Calculated properties

With HSE06, we obtain for the (11-20) ZnSrSi surface (P6<sub>3</sub>/mmc) (8.5 Å film) a conduction band minimum below the vacuum level of 2.87 eV.

With r²SCAN, we obtain for Ag<sub>4</sub>Mg<sub>6</sub>Ba (P-6m2) a lattice constant a of 7.914 angstrom, a unit cell dimension c of 4.603 angstrom, a volumetric mass density of 4.753 g/cm3, an average nearest-neighbor distance ⟨d<sub>NN</sub>⟩ of 2.875 angstrom and a mean nearest-neighbour (NN) distance of silver for a coordination number of 8 of 2.885 angstrom.